First-principles data

Q: What does r2SCAN+rVV10 give for BaSr3Cu2 (space group C2/m, No. 12)?
A: The logarithmic derivative of the magnetic moment with respect to volume is -0.38 and the bulk modulus under hydrostatic loading is 14.5 GPa.

Q: What does r²SCAN give for Pd4Au3Ge (space group I4/mmm)?
A: The distance between the nearest palladium and gold atoms is 2.70 angstrom and the distance between the nearest palladium and germanium atoms is 2.70 angstrom.

Task: estimate the r²SCAN result for Ti3Co2Pd2As4 (space group Pm, No. 6).
Answer: (ρλ)_max (worst transport axis) 53.3 ×10⁻¹⁶ Ω m² and spin polarization of the current -13 %

Task: estimate the r²SCAN result for SrCa2B18 (space group P4/mmm).
Answer: Sr 4d contribution to N(E_F) in states per eV per Sr atom 0.022, Ca 3d contribution to N(E_F) in states per eV per Ca atom 0.021 and B 2p contribution to N(E_F) in states per eV per B atom 0.011

Q: What does r²SCAN give for Ni15PtZn4 (space group P4/mmm, No. 123)?
A: The saturation magnetization is 0.42 T and the electron spin polarisation at ε_F is -53 %.

Q: What does r²SCAN give for K2MgSi4O10 (space group P-1)?
A: The VB1–VB2 splitting is 0.05 eV.

Task: estimate the r²SCAN result for Nd2ThS5 (space group Pnma, No. 62).
Answer: ΔE_f -2.4 eV atom⁻¹

Q: What does r2SCAN+rVV10 give for RbSnI2Br (space group P2_1/m, No. 11)?
A: The unsigned quadrupole coupling constant (QCC) of Br is 225 MHz and the maximum bromine nuclear quadrupole resonance (NQR) frequency is 112 MHz.

Task: estimate the r²SCAN result for YMg3Cu (space group I4mm, No. 107).
Answer: ΔE_f 0.0 eV atom⁻¹

Task: estimate the r²SCAN result for Ba2Pt4AgGa3 (space group P-4m2, No. 115).
Answer: interband contribution to ε_2 at 0.5 eV 69, interband contribution to ε_2 at 0.75 eV 33, interband contribution to ε_2 at 1 eV 36, interband contribution to ε_2 at 1.25 eV 25, interband contribution to ε_2 at 1.5 eV 16 and interband contribution to ε_2 at 2 eV 14

Q: What does r²SCAN give for VFeCo4Ga2 (space group R-3m, No. 166)?
A: The 3d orbital population per V atom (occupied states) is 3.9, the barycentre of the filled part of the V 3d band referenced to the Fermi energy is -2.66 eV, the 3d orbital population per Fe atom (occupied states) is 6.6, the barycentre of the filled part of the Fe 3d band referenced to the Fermi energy is -3.51 eV, the 3d orbital population per Co atom (occupied states) is 7.9 and the barycentre of the filled part of the Co 3d band referenced to the Fermi energy is -2.52 eV.

Task: estimate the r²SCAN result for La3Ir2Cu2Ge4 (space group Immm).
Answer: interband contribution to ε_2 at 0.5 eV 37, interband contribution to ε_2 at 0.75 eV 22, interband contribution to ε_2 at 1 eV 23, interband contribution to ε_2 at 1.25 eV 15, interband contribution to ε_2 at 1.5 eV 16 and interband contribution to ε_2 at 2 eV 16

Task: estimate the r²SCAN result for Y6Pd13Ga4 (space group Im-3m, No. 229).
Answer: modulus of elasticity in shear 45.2 GPa, Young's modulus 121 GPa, Poisson's ratio σ 0.34, theoretical density 8.57 g/cm^3, bulk modulus under hydrostatic loading 125 GPa and universal anisotropy factor A_U 0.53

Q: What does r2SCAN+U give for Ba2CaNi3F12 (space group R-3m, No. 166)?
A: The N_V (300 K) is 1.2e+20 cm⁻³, the VB1–VB2 splitting in the spin channel of the VBM is 0.14 eV and the magnitude of the VBM offset between spin channels is 0.17 eV.

Q: What does r²SCAN give for Ca2Cu4As3P (space group P-4m2)?
A: The C_abs/V of a small sphere in water (400–700 nm) is 16 μm²/μm³ and the C_abs/V of a small sphere in water (700–1350 nm) is 8.1 μm²/μm³.

Q: What does r²SCAN give for SrIrF6 (space group R-3, No. 148)?
A: The elastic constant C11 is 17.7 GPa, the elastic constant C12 is 6.8 GPa, the elastic constant C13 is 11.7 GPa, the elastic constant C33 is 34.7 GPa, the elastic constant C44 is 16.8 GPa and the elastic constant C14 is -7.0 GPa.

Q: What does r²SCAN give for BaLaMg2In2 (space group P-3m1, No. 164)?
A: The principal EFG component V_zz at the In site is 8.48 ×10²¹ V/m², the EFG asymmetry parameter η at the In site is 0.00, the unsigned quadrupole coupling constant (QCC) of In is 158 MHz and the maximum indium nuclear quadrupole resonance (NQR) frequency is 26.4 MHz.

Task: estimate the r2SCAN+rVV10 shifted to the HSE06 gap result for SbBrO2F6 (space group P2/c, No. 13).
Answer: threshold energy for direct absorption of 1 per micrometer 3.78 eV, theoretical energy difference ΔE (absorption onset minus band gap) 0.03 eV, threshold energy for direct absorption of 10 per micrometer 4.23 eV, linear absorption coefficient (direct transitions, 589 nm) 0.00 per μm and ideal solar cell efficiency for a 0.5 μm thick absorber with direct absorption only 0.3 %

Q: What does r2SCAN+rVV10 give for C3H6N7NaO2 (space group C2/c, No. 15)?
A: The average Bader charge of Na is 0.89 e, the average Bader charge of C is 1.23 e, the average Bader charge of O is -1.29 e, the average Bader charge of N is -0.69 e and the average Bader charge of H is 0.47 e.

Task: estimate the r2SCAN+rVV10 result for Ga4Sb3As (space group I-42m).
Answer: theoretical derivative of the smallest direct gap with respect to ln V -6.61 eV and bulk modulus under hydrostatic loading 59.9 GPa

Task: estimate the HSE result for K2TiF5 (space group Pnma, No. 62).
Answer: theoretical min. direct gap 3.25 eV

Task: estimate the r²SCAN result for La2YPdPt2Sn3 (space group Amm2, No. 38).
Answer: ΔE_f -1.1 eV atom⁻¹

Q: What does r²SCAN give for TiW (space group Cmmm, No. 65)?
A: The 3d orbital population per Ti atom (occupied states) is 2.9, the barycentre of the filled part of the Ti 3d band referenced to the Fermi energy is -1.46 eV, the 5d orbital population per W atom (occupied states) is 5.1 and the barycentre of the filled part of the W 5d band referenced to the Fermi energy is -2.13 eV.

Task: estimate the r2SCAN+rVV10 result for CsKAuP (space group P21/m).
Answer: energy above the convex hull 14 meV per atom, atomisation energy per atom 2.84 eV atom⁻¹, theoretical density 5.41 g/cm^3 and E_form (SOC) -0.568 eV atom⁻¹

Q: What does r2SCAN + spin-orbit coupling give for TlSrTaS4 (space group P2_1/m, No. 11)?
A: The spin splitting ΔE_VB is 0.00 meV, the spin-splitting parameter α of the valence band is 0.00 eV Å, the conduction band spin-splitting energy is 0.00 meV and the CB spin-splitting coefficient α is 0.00 eV Å.

Task: estimate the r²SCAN result for Ti2Au6In (space group C2/m, No. 12).
Answer: C_abs/V of a small sphere in water (400–700 nm) 12 μm²/μm³ and C_abs/V of a small sphere in water (700–1350 nm) 4.1 μm²/μm³

Task: estimate the r2SCAN+U result for K2CrOF5 (space group Cmcm).
Answer: V/N 15 Å³ per atom

Task: estimate the r2SCAN+rVV10 result for SrGa2As2 (space group R-3m, No. 166).
Answer: 4s orbital population per Ga atom (occupied states) 1.1, barycentre of the filled part of the Ga 4s band referenced to the Fermi energy -7.52 eV, 4p orbital population per Ga atom (occupied states) 1.9, 4s orbital population per As atom (occupied states) 1.5, barycentre of the filled part of the As 4s band referenced to the Fermi energy -11.67 eV and 4p orbital population per As atom (occupied states) 4.0

Task: estimate the r²SCAN result for EuSi7N10 (space group Pc, No. 7).
Answer: saturation magnetization 0.38 T

Q: What does r2SCAN+U+rVV10 give for Tl2NiBr6 (space group Fm-3m, No. 225)?
A: The ΔE_f is -0.6 eV atom⁻¹.

Task: estimate the r²SCAN result for HfTa5 (space group Cmmm).
Answer: (ρλ)_max (worst transport axis) 8.42 ×10⁻¹⁶ Ω m²

Q: What does r2SCAN+rVV10 give for RbSn3Cl7 (space group C2/m, No. 12)?
A: The distance between the nearest tin and chlorine atoms is 2.80 angstrom and the distance between the nearest rubidium and chlorine atoms is 3.21 angstrom.